B4N2PAs [P3m1]
functional: PBEsol
density of electronic states g(E) within roughly 0.2 eV on either side of the Fermi level: 0.087 states/eV per atom

Sc2Pd2Zn [Immm], on the lattice of Sc2Ni2Zn
functional: HSE06
density of electronic states g(E) within roughly 0.2 eV on either side of the Fermi level: 0.458 states/eV per atom

SrCuSn₂Si [No. 107]
functional: HSE06
density of electronic states g(E) within roughly 0.2 eV on either side of the Fermi level: 0.203 states/eV per atom

RhCu₂Ga [No. 123], +3% [110] uniaxial strain, lateral dimensions fixed
functional: OFR2
density of electronic states g(E) within roughly 0.2 eV on either side of the Fermi level: 0.242 states/eV per atom
mean magnitude of the group velocity on the Fermi surface: 6.339 10⁵ m/s
strain energy per atom: 10.13 meV per atom
applied uniaxial stress (σ > 0 for tension): 8.421 GPa

Mg₂RuGa [No. 194]
functional: HSE06
density of electronic states g(E) within roughly 0.2 eV on either side of the Fermi level: 0.483 states/eV per atom

HfNi2Si2 [I4/mmm], at 15 GPa
functional: LDA
density of electronic states g(E) within roughly 0.2 eV on either side of the Fermi level: 0.507 states/eV per atom

TlCoF6 [R-3]
functional: r2SCAN+rVV10
remark: doubtful: the run may have ended in a false, metastable or unconverged electronic or spin state
density of electronic states g(E) within roughly 0.2 eV on either side of the Fermi level: 0.581 states/eV per atom
spin polarization near EF: -100 %

Pd₂B [No. 58]
functional: r2SCAN
density of electronic states g(E) within roughly 0.2 eV on either side of the Fermi level: 0.258 states/eV per atom

PtAu₅ [No. 65], (100) biaxial strain, ε = -2.4%
functional: LDA
density of electronic states g(E) within roughly 0.2 eV on either side of the Fermi level: 0.293 states/eV per atom

Ru3Ni2Al5 [P4/mmm]
functional: rSCAN
density of electronic states g(E) within roughly 0.2 eV on either side of the Fermi level: 0.535 states/eV per atom

AgPtSb [No. 216]
functional: mBEEF
density of electronic states g(E) within roughly 0.2 eV on either side of the Fermi level: 0.457 states/eV per atom
mean magnitude of the group velocity on the Fermi surface: 8.839 10⁵ m/s

CaAg₂In [No. 225]
functional: r2SCAN
density of electronic states g(E) within roughly 0.2 eV on either side of the Fermi level: 0.414 states/eV per atom
mean magnitude of the group velocity on the Fermi surface: 8.418 10⁵ m/s

CrSnS₂ [No. 166]
functional: MVS
remark: not the ground state
density of electronic states g(E) within roughly 0.2 eV on either side of the Fermi level: 0.199 states/eV per atom
mean magnitude of the group velocity on the Fermi surface: 8.096 10⁵ m/s
spin polarization near EF: 40.52 %
largest single-site spin moment (m_max): 3.035 Bohr magnetons

CoCuSn₄ [No. 123]
functional: LAK
density of electronic states g(E) within roughly 0.2 eV on either side of the Fermi level: 0.431 states/eV per atom

NiCoO2 [R-3m]
functional: AM05
density of electronic states g(E) within roughly 0.2 eV on either side of the Fermi level: 0.593 states/eV per atom
mean magnitude of the group velocity on the Fermi surface: 2.016 10⁵ m/s

InGa₄PSb₄ [No. 160]
functional: HSE06
density of electronic states g(E) within roughly 0.2 eV on either side of the Fermi level: 0.030 states/eV per atom